First-principles data

formula; space group; system; functional; remark; result; measured
K2TaBr6; Fm-3m, No. 225; (001) biaxial strain, ε = +1.5%; r²SCAN; -; "density ρ 4.216 g/cm3; average nearest-neighbor distance ⟨d_NN⟩ 2.814 Å; minimum first-shell distance around Ta 2.552 Å; distance from Ta to its farthest first-shell neighbor 2.567 Å; ε_⊥ (normal to the (001) plane) -1.710 %"; -
Co2AgCu2; R-3m, No. 166; -; r²SCAN; -; "electronic density of states near the Fermi level (within about 0.2 eV) 0.576 states/eV per atom; DOS spin polarization near E_F -56.01 %; maximum site-projected spin moment 1.927 Bohr magnetons"; -
AuBi3O6; P2/m, No. 10; -; LDA; -; calculated smallest direct gap 1.119 eV; -
Cr2Ni2AgAu3; Fmmm; -; PBEsol; -; E_form 0.2 eV atom⁻¹; -
CdTiO3; Pnma; -; PBEsol; -; E_form -2.3 eV atom⁻¹; CdTiO3 (phase not stated): formation enthalpy = -1231.8 kJ/mol (298 K)
Fe5Co2Ge; I4/mmm; -; PBEsol; -; magnetic moment 1.8 μB/atom; -
Fe3IrN; Pm-3m, No. 221; -; PBEsol; -; E_form -0.1 eV atom⁻¹; -
Mo4Co3Ni3; P3m1, No. 156; -; PBEsol; -; average volume per atom 13 Å^3/atom; -
RbSbV2O6; I-42m, No. 121; under an applied pressure of 3 GPa; r²SCAN; -; "electronic density of states near the Fermi level (within about 0.2 eV) 0.342 states/eV per atom; DOS spin polarization near E_F 100 %; maximum site-projected spin moment 1.092 Bohr magnetons"; -
Pb2AlNbO6; Fm-3m, No. 225; -; HSE06; -; average electron effective mass 0.58 m_0; -
MgAg2C2O6; P-3, No. 147; -; r2SCAN+rVV10; doubtful; m_h* (harmonic average over directions) 2.172 m_0; -
PbSn2ZnS4; P2/m, No. 10; -; LDA; -; E_form -0.6 eV atom⁻¹; -